DFT results

Al₂LiNaSe₄ in No. 6 by HSEsol => net spin moment 0.0 μB per atom